Computed values

According to DFT (LDA), HfO2 [#137] (remark: doubtful: it includes the strain energy of another functional's geometry) has an energy difference ΔE with respect to the fluorite structure of -15.52 meV atom⁻¹.